Simulation summary

Si$_3$Ge:Ga (P-4m2, [Ga] = 3.8×10²⁰ cm⁻³, 1.04% of Si sites), ordered alloy, periodic array of neutral dopants, site beside 2 Si and 2 Ge, at the undoped r2SCAN lattice, site symmetry mm2 / r2SCAN (remark: the same calculation in HSE06 missed its lab check; another form is close in energy, and other methods may prefer it) / change in conductivity effective mass on including SOC (pristine host, rigid-band model, same hole density): 8 %
Si (Fd-3m) with Te on 1.56% of the Si sites (7.7×10²⁰ cm⁻³), periodic array of neutral dopants, at the undoped r2SCAN lattice / r2SCAN (remark: the same calculation in HSE06 missed its lab check) / change in the electron optical mass on including SOC (rigid bands of the undoped host filled with as many electrons): 0.0 %